Simulation summary

formula  symmetry  theory  computed band gap [eV]
Sr₂MnS₃  Pnma, No. 62  DFT-r2SCAN  2.2